First-principles data

BaMgSn [P4/nmm]
functional: r2SCAN
crystallographic density Dx: 4.67 g cm⁻³
cohesive energy: 3.03 eV atom⁻¹
electronic DOS g(EF): 0.09 per eV per atom

Cs2BaSnTe4 [I-4]
functional: r²SCAN+rVV10
crystallographic density Dx: 4.29 g cm⁻³
cohesive energy: 3.20 eV atom⁻¹

wurtzite CoO [P63mc]
functional: r²SCAN+U+rVV10
crystallographic density Dx: 5.26 g cm⁻³
energy above the lowest-energy combination of other phases: 26 meV atom⁻¹
expt.: CoO (Fm-3m): density = 6.5 g/cm³ (298 K)

MnFeAsO6 [P-421m]
functional: r²SCAN+U
crystallographic density Dx: 5.42 g cm⁻³

Bi3ThO4F5 [P21/m]
functional: r2SCAN
crystallographic density Dx: 8.31 g cm⁻³
cohesive energy: 4.85 eV atom⁻¹

LaY2H4 [R-3m]
functional: r2SCAN
crystallographic density Dx: 4.83 g cm⁻³
energy above the lowest-energy combination of other phases: 24 meV atom⁻¹
cohesive energy: 3.73 eV atom⁻¹
electronic DOS g(EF): 0.32 per eV per atom

half-Heusler TiCoAs [F-43m]
functional: r2SCAN
crystallographic density Dx: 7.00 g cm⁻³
energy above the lowest-energy combination of other phases: -153 meV atom⁻¹
cohesive energy: 4.95 eV atom⁻¹

LaZnNS [R3m]
functional: r²SCAN+rVV10
crystallographic density Dx: 5.32 g cm⁻³
cohesive energy: 4.85 eV atom⁻¹

Cs3Ni2F10 [Pmmm]
functional: r²SCAN+U
crystallographic density Dx: 3.47 g cm⁻³
energy above the lowest-energy combination of other phases: 120 meV atom⁻¹
electronic DOS g(EF): 0.05 per eV per atom

CsRbLu2O4 [P-6m2]
functional: r²SCAN+rVV10
crystallographic density Dx: 7.81 g cm⁻³
energy above the lowest-energy combination of other phases: 2 meV atom⁻¹
cohesive energy: 5.72 eV atom⁻¹

CaSb2 [P21/m]
functional: r²SCAN+rVV10
crystallographic density Dx: 5.47 g cm⁻³
energy above the lowest-energy combination of other phases: -4 meV atom⁻¹
cohesive energy: 3.33 eV atom⁻¹
electronic DOS g(EF): 0.20 per eV per atom

Tl3TaS4 [I-43m]
functional: r²SCAN+rVV10
crystallographic density Dx: 6.84 g cm⁻³
energy above the lowest-energy combination of other phases: -34 meV atom⁻¹
cohesive energy: 4.25 eV atom⁻¹

EuNi2P2 [I4/mmm]
functional: PBE
crystallographic density Dx: 7.44 g cm⁻³
energy above the lowest-energy combination of other phases: -41 meV atom⁻¹
cohesive energy: 4.62 eV atom⁻¹
electronic DOS g(EF): 0.69 per eV per atom
expt.: density = 7.49 g/cm³ (ThCr2Si2 type, X-ray density, X-ray diffraction)

fluorite-type PbF2
functional: r²SCAN+rVV10
crystallographic density Dx: 7.94 g cm⁻³
energy above the lowest-energy combination of other phases: 13 meV atom⁻¹
cohesive energy: 4.18 eV atom⁻¹
expt.: density = 7.75 g/cm³ (cubic); PbF2 (phase not stated): cohesive energy = 3.51 eV per atom (heats of formation)

MnCoRhSb [F-43m]
functional: r2SCAN
crystallographic density Dx: 9.58 g cm⁻³
cohesive energy: 4.31 eV atom⁻¹
electronic DOS g(EF): 0.19 per eV per atom

rock-salt EuS [Fm-3m]
functional: r²SCAN+rVV10
crystallographic density Dx: 6.15 g cm⁻³
energy above the lowest-energy combination of other phases: -527 meV atom⁻¹
cohesive energy: 5.23 eV atom⁻¹
electronic DOS g(EF): 0.38 per eV per atom
expt.: density = 5.7 g/cm³ (cubic), cohesive energy = 204.8 kcal/mol (298 K)

cubic ZnZrF6
functional: PBE
crystallographic density Dx: 3.32 g cm⁻³
energy above the lowest-energy combination of other phases: -41 meV atom⁻¹
cohesive energy: 5.00 eV atom⁻¹

Ba4Fe4O9F2 [P2]
functional: r2SCAN
crystallographic density Dx: 5.82 g cm⁻³
cohesive energy: 5.36 eV atom⁻¹

VCrIr6 [Fm-3m]
functional: PBEsol
crystallographic density Dx: 19.23 g cm⁻³
electronic DOS g(EF): 0.71 per eV per atom

RbNiZn4Sb2 [P4/mmm]
functional: r²SCAN+rVV10
crystallographic density Dx: 5.91 g cm⁻³
energy above the lowest-energy combination of other phases: 181 meV atom⁻¹
cohesive energy: 2.38 eV atom⁻¹
electronic DOS g(EF): 0.51 per eV per atom

InGa3O3N2 [P63mc]
functional: r2SCAN
crystallographic density Dx: 6.42 g cm⁻³
energy above the lowest-energy combination of other phases: 27 meV atom⁻¹
cohesive energy: 4.58 eV atom⁻¹

TmPtCu3In [P63/mmc]
functional: r2SCAN
crystallographic density Dx: 11.14 g cm⁻³
electronic DOS g(EF): 0.383 per eV per atom

KSi2As2 [C2/m]
functional: r2SCAN
crystallographic density Dx: 3.28 g cm⁻³
energy above the lowest-energy combination of other phases: 13 meV atom⁻¹
cohesive energy: 3.55 eV atom⁻¹

Zr4Cu3 [R-3m]
functional: r2SCAN
crystallographic density Dx: 7.24 g cm⁻³
energy above the lowest-energy combination of other phases: 117 meV atom⁻¹
cohesive energy: 4.95 eV atom⁻¹
electronic DOS g(EF): 0.91 per eV per atom

C20Sb3O2F5 [P1]
functional: r²SCAN+rVV10
crystallographic density Dx: 3.05 g cm⁻³
energy above the lowest-energy combination of other phases: 37 meV atom⁻¹
cohesive energy: 6.45 eV atom⁻¹

CrO2 [C2/m]
functional: r²SCAN+U
crystallographic density Dx: 4.64 g cm⁻³
energy above the lowest-energy combination of other phases: 54 meV atom⁻¹
electronic DOS g(EF): 0.17 per eV per atom
expt.: CrO2 (P42/mnm): density = 4.9 g/cm³

CsSnBrCl2 [P4/mmm]
functional: r²SCAN+rVV10
crystallographic density Dx: 3.78 g cm⁻³
energy above the lowest-energy combination of other phases: 23 meV atom⁻¹

Ta7Os2Sn [R-3m]
functional: r2SCAN
crystallographic density Dx: 16.99 g cm⁻³
energy above the lowest-energy combination of other phases: 114 meV atom⁻¹
cohesive energy: 7.72 eV atom⁻¹
electronic DOS g(EF): 0.40 per eV per atom

TlPb2Te4 [P-3m1], no spin
functional: r²SCAN+rVV10
crystallographic density Dx: 7.89 g cm⁻³
cohesive energy: 2.98 eV atom⁻¹
electronic DOS g(EF): 0.029 per eV per atom

Sr3MgCoO6 [R-3c]
functional: r²SCAN+U
crystallographic density Dx: 5.20 g cm⁻³
energy above the lowest-energy combination of other phases: -28 meV atom⁻¹

KLuCo2O5 [P4/mmm]
functional: r²SCAN+U
crystallographic density Dx: 6.40 g cm⁻³
energy above the lowest-energy combination of other phases: 61 meV atom⁻¹

CsBCl4 [Pnma]
functional: r²SCAN+rVV10
crystallographic density Dx: 2.84 g cm⁻³
energy above the lowest-energy combination of other phases: -91 meV atom⁻¹
cohesive energy: 3.71 eV atom⁻¹